Calculated properties

crystal  symmetry  case  theory  result  observed
Cd₂CuHgTe₄  Pmm2, no. 25  -  DFT-PBEsol  density of states within about 0.4 eV of the Fermi energy 0.429 states/eV per atom  -
Sc₂GeO₅  C2/c, no. 15  uniaxial strain ∥ [010]: -1%  r²SCAN+rVV10  me* 0.85 mₑ  -
Y₃RuTl₃Ge₂  P6̄2m, no. 189  -  DFT-r2SCAN  E_f -0.50 eV atom⁻¹  -
Mg3Cu4In  I4/mmm  -  PET-OMat-S (machine-learned potential)  average volume per atom 15.7 Å³ per atom  -
Ru11Si5  Pm-3m  on the lattice of Fe11Si5  MACE-MPA-0 (machine-learned potential)  Voigt–Reuss–Hill shear modulus 145.4 GPa; Young's modulus (Voigt–Reuss–Hill average) 401.8 GPa; elastic stiffness c11 648.1 GPa; elastic stiffness c12 525.8 GPa; elastic stiffness c44 256.2 GPa; Hill-averaged Poisson ratio 0.382  -
Bi₂GeO₅  Cmc2₁, no. 36  -  B3PW91  computed smallest valence-to-conduction band gap at the same k-point 4.181 eV  Bi2GeO5 (orthorhombic, Cmc21): optical gap 3.35 eV (powder, nanostructure, from absorption edge near 370 nm, nanosheet microflowers, UV-vis diffuse reflectance)
PbWS₂Se₂  P3̄m1, no. 164  -  vdW-DF3-opt1  density of states within about 0.2 eV of the Fermi energy 0.423 states/eV per atom  -
Ta₃Ti₃WIr₅  Cmm2, no. 35  -  DFT-r2SCAN  average volume per atom 15.5 Å³ per atom  -